When an arsenic atom occupying an oxygen lattice site in monoclinic hafnium dioxide (P2_1/c, No. 14) (O site, CN = 3 (Hf), d_avg = 2.08 Å, M = 1 μB (q = 0), 0 μB (q = -1)) is calculated with DD-r²SCAN (remark: one charge is never the lowest (negative U); such barriers missed their lab check, and real ones can be far lower), the classical electron capture barrier at charge 0 from the configuration coordinate diagram is 0.74 eV and the Marcus barrier for conduction-band electron capture by the 0 charge state is 0.74 eV.